DFT results

DFT-r2SCAN gives Al8C2OS7 (Cm) (+1.5% biaxial strain parallel to (010), zero out-of-plane strain) a mean electron mass of 0.34 electron masses.
DFT-PBEsol predicts that Ba2GeO2S2 (P2_1/m) has a mean electron mass of 0.57 electron masses.